First-principles data

Calculations on Ta2AuAgS6 (C2/m) with DFT (PBEsol) yield an E_mix (ref. AgTaS3 and AuTaS3, both Cmcm) of -3.114 meV/atom.